{"formula": "LiLaTe2", "sg": "P3m1", "xc": "GGA-PBEsol", "remark": "without LO-TO splitting", "highest phonon wavenumber at q = 0 (without LO–TO splitting) [cm^-1]": 317}
{"formula": "chalcopyrite ZnSnP2", "sg": "I-42d", "case": "at 3 GPa", "xc": "HSE", "calculated band gap [eV]": 1.9, "lab value": "ZnSnP2 (chalcopyrite, I-42d): band gap = 1.45 eV (300 K, direct, undoped)"}
{"formula": "In2GeTe", "sg": "I-42d", "xc": "SG4", "G_Hill [GPa]": 18.41, "E_Hill [GPa]": 48.26, "elastic stiffness c11 [GPa]": 57.66, "elastic stiffness c12 [GPa]": 35.24, "elastic stiffness c13 [GPa]": 34.06, "elastic stiffness c33 [GPa]": 60.53}
{"formula": "Sc4Se3O4", "sg": "Amm2", "xc": "HSE", "remark": "doubtful: the k-mesh, or the interpolation on it, may be too coarse", "calculated direct band gap [eV]": 1.173}
{"formula": "La2Rh4ZnIn5", "sg": "Cmmm", "xc": "GGA-PBEsol", "G_Hill [GPa]": 35.03, "E_Hill [GPa]": 94.92, "highest Gamma-point phonon wavenumber of the calculated cell [cm^-1]": 253.1, "Hill-averaged Poisson ratio": 0.355, "speed of sound (longitudinal, polycrystalline) [km s⁻¹]": 4.165, "transverse acoustic velocity vT in polycrystalline form [km s⁻¹]": 1.975}
{"formula": "K2AlH5", "sg": "P4/mmm", "xc": "DFT-LDA", "bulk modulus B [GPa]": 25}
{"formula": "LaIrH6", "sg": "R-3m", "case": "under biaxial strain of -2.4% in the (11-20) plane", "xc": "r²SCAN+D3(BJ)", "V/N [Å3/atom]": 9}
{"formula": "Sr2ZrMnO6", "sg": "Fm-3m", "xc": "MS-B86bl", "remark": "not the ground state", "largest atomic spin magnetic moment [μB]": 2.734}